Simulation summary

## Rb₃Pm₂AcSe₆ (C2/m)
r2SCAN+rVV10 results
electron mass (along b): 0.49 m_e
electron mass (at 8° from the normal to the bc plane): 0.52 m_e
electron mass (at 8° from c): 0.70 m_e

## KNbOBr₄ (C2)
r2SCAN+rVV10 results
electron mass (along c): 0.85 m_e
electron mass (along b): 7.4 m_e
electron mass (normal to the bc plane): 25 m_e

## Ba₄Ru₃PoO₁₂ (C2/m)
r2SCAN meta-GGA results
electron mass (along b): 3.1 m_e
electron mass (at 8° from [101]): 11 m_e

## Li₄CrNbW₂O₁₂ (P1)
r2SCAN+U results
electron mass (at 7° from b): 0.86 m_e
electron mass (at 8° from the normal to the bc plane): 2.9 m_e
electron mass (at 5° from the normal to the ab plane): 5.2 m_e

## Li₄FeSnO₆ (C2)
r2SCAN+U results
electron mass (at 19° from c): 3.6 m_e
electron mass (along b): 3.7 m_e
electron mass (at 19° from the normal to the bc plane): 6.4 m_e

## Cs₂Li₂B₂P₄O₁₅ (P-1)
r2SCAN meta-GGA results
electron mass (at 20° from [111]): 0.51 m_e
electron mass (at 26° from [10−1]): 0.54 m_e
electron mass (at 26° from [1−10]): 0.57 m_e

## RbBiBr4 (C2/c)
r2SCAN+rVV10 results
electron mass (along a): 2.0 m_e
electron mass (along b): 4.6 m_e
electron mass (normal to the ab plane): 5.8 m_e

## Na(H₂)(SH) (Pmc2₁)
r2SCAN+rVV10 results
electron mass (along a): 0.40 m_e
electron mass (along c): 0.50 m_e
electron mass (along b): 44 m_e